We ran PBEsol on r2SCAN+rVV10 geometries on a wurtzite-structured Al0.67Sc0.33N(0001) thin film with ruthenium (0001) top and bottom electrodes shorted together (8 cation planes thick, ordered alloy with zigzag chains of the rarer cation, hcp Ru strained to fit the film, abrupt single-domain model, with 1/3 N added for each outermost cation at its top interface, polarized toward the top interface) (remark: not checked against measurements; includes any change in the interface's reconstruction) and found that its energy change from the stoichiometric interface (relative to N2 at 0 K, uncorrected) is -1.17 eV per N added.